Computed values

compound, space group, method, formation enthalpy [eV atom⁻¹]
LaMgSn, P63/mmc, OFR2, -0.6